Simulation summary

r²SCAN gives NiAs-type titanium monoantimonide an Im ε_inter at ħω = 3 eV of 14 and an Im ε_inter at ħω = 5 eV of 10. r²SCAN predicts that MoHf (Imma, No. 74) has a reflectance trough wavelength of 610 nm and a reflectance at the dip of 49 %. r²SCAN gives BiOSe (I4/mmm) (remark: elastically unstable) an elastic modulus c11 of 134 GPa, an elastic modulus c12 of 74.7 GPa, an elastic modulus c13 of 41.4 GPa, an elastic modulus c33 of 120 GPa, an elastic modulus c44 of -2.0 GPa and an elastic modulus c66 of 61.8 GPa. r2SCAN+U shifted to the HSE06 gap predicts that Ba4MnTaO8 (Cmmm) has a real part of the refractive index for E ∥ a at 589 nm of 2.05, a refractive index along the b axis at 589 nm of 2.12 and an index of refraction along c at a wavelength of 589 nm of 2.05. r²SCAN gives Cu₄MgSr₂Ge₃ (P-4m2, No. 115) a dNN(Cu–Ge) of 2.45 Å, a dNN(Mg–Cu) of 2.57 Å and a dNN(Sr–Ge) of 3.24 Å. r²SCAN gives Cu₂MgY (Fm-3m, No. 225) an ωp of 5.66 eV, a root mean square (RMS) electron velocity on the Fermi surface of 5.60 ×10⁵ m/s and a product of resistivity and mean free path of 9.31 ×10⁻¹⁶ Ω m². r²SCAN gives Ga₂Zn₂Au₂Y (R-3m, No. 166) an Im ε_inter at ħω = 3 eV of 15 and an Im ε_inter at ħω = 5 eV of 6.1. HSE06 predicts that Cs2NbI4Br2 (I4/mmm) has a theoretical Eg^dir of 1.44 eV. r2SCAN+rVV10 gives SnSc₄Te₄ (C2/m, No. 12) a Sn-site Vzz of 2.56 ×10²¹ V/m² and a ηQ(Sn) of 0.08. r²SCAN gives Zr2Pt2Ag (P4/mbm) a DOS at EF with SOC of 0.70 per eV per atom. r2SCAN+rVV10 gives Cs2AgInCl6 double perovskite (Fm-3m) a rate of change of the band gap with pressure of -36.5 meV/GPa, a theoretical dE_g/d ln V of 1.25 eV, a theoretical change in the smallest direct energy gap per unit volumetric strain of 1.25 eV and a bulk modulus −V(∂P/∂V) of 34.2 GPa. r²SCAN gives Y2PdIn3 (Pmm2) an atomic volume of 23.9 A^3/atom. HSE06 gives VMg₅O₆ (C2/m, No. 12) a theoretical E_gap of 3.25 eV. r²SCAN predicts that MnIr7 (Fm-3m) has a Mn 3d PDOS at EF (states/eV/Mn atom) of 0.50 and an Ir 5d PDOS at EF (states/eV/Ir atom) of 0.71. r2SCAN+U gives CoAgTeO₆ (Cc, No. 9) a shear modulus G of 52.2 GPa, a tensile modulus of 136 GPa, a Poisson ratio of 0.30, a mass density of 6.21 g/cm^3, a bulk modulus −V(∂P/∂V) of 103 GPa and a universal anisotropy index A^U of 1.3. r2SCAN+U predicts that CrSb3(PO4)6 (R3) has an energy separation between the spin-up and spin-down valence band maxima of 1.04 eV and a fully spin-polarised energy range at the bottom of the conduction band of 0.00 eV. r²SCAN gives Cu₄YP₃ (P4/nmm, No. 129) a CIE 1976 lightness of 75, an a* coordinate in CIELAB color space of -1, a CIELAB b* (+ yellow, − blue) of -1 and a C* (CIELAB color) of 1. r2SCAN+rVV10 gives C₄H₈Cl₄O₂Te (Cmcm, No. 63) a hole mass parallel to the c-axis of 1.0 m₀, a hole effective mass along b of 4.1 m₀ and a mh* (∥ a) of 4.7 m₀. r²SCAN gives CuTi₂O₁₀P₂ (P2₁/c, No. 14) a shear modulus G of 45.6 GPa, a tensile modulus of 121 GPa, a Poisson ratio of 0.32, a mass density of 3.60 g/cm^3, a bulk modulus −V(∂P/∂V) of 111 GPa and a universal anisotropy index A^U of 0.97. When it is measured, the density is 3.729 g/cm³ (α, powder, calculated from X-ray cell, X-ray diffraction). r2SCAN + SOC gives CBTS (C2, No. 5) a valence-band spin splitting Δv of 0.00 meV, a VB spin-splitting coefficient α of 0.07 eV Å and a conduction-band spin splitting of 0.00 meV. r²SCAN predicts that Li₄O₄C (Cm, No. 8) has a formation enthalpy of -1.94 eV/atom. r²SCAN gives MnRbSb (P4/nmm, No. 129) a magnetic ordering temperature in the mean-field approximation of 750 K, a Weiss constant θ of -1250 K, a magnon band width of 82 meV and a minimum spin-wave velocity of 6.1 km/s. r2SCAN+rVV10 predicts that SnPdS₄ (C2/m, No. 12) has an electron effective mass along b of 0.41 m₀, a me* (2° from [10−1]) of 0.74 m₀ and an electron mass 28° off the ab-plane normal of 1.9 m₀. r2SCAN+U+rVV10 predicts that NaTlFeCl5 (C2/c) has an occupied Cl 3p band center relative to the valence band maximum of -1.86 eV. r²SCAN predicts that Ba5Sc6O14 (Cmc21) has an energy separation between the two highest valence bands of 0.00 eV. HSE06 gives ScCoBa₃O₆ (R-3c, No. 167) a theoretical Eg^dir of 4.54 eV and a theoretical band gap with SOC of 4.44 eV. r2SCAN+U predicts that MoSrAsO₆ (P312, No. 149) has an in-plane (ab) hole effective mass of 2.8 m₀ and a hole mass parallel to the c-axis of 8.7 m₀. r²SCAN predicts that double perovskite strontium yttrium tantalate has a DOS effective mass md* of the conduction band of 0.87 m₀, a NC (300 K) of 2e+19 per cm³, an energy separation to the next conduction band of 0.05 eV, an effective mass of a hole (m*h) of 6.8 m₀, a DOS effective mass m*_DOS (holes) of 15 m₀ and an effective density of states at the valence band edge at 300 K of 1.5e+21 per cm³. r²SCAN gives NpTlGeO₅ (C2/c, No. 15) a formation enthalpy of -2.25 eV/atom. r2SCAN+rVV10 predicts that Bi₂TlK₃S₆ (C2/m, No. 12) has an energy separation between the two highest valence bands of 0.03 eV. HSE06 predicts that AmZnCsTe₃ (Cmcm, No. 63) has a theoretical E_gap of 0.36 eV. r²SCAN gives Cu₂TlO₂ (Imma, No. 74) an incompressibility of 62 GPa.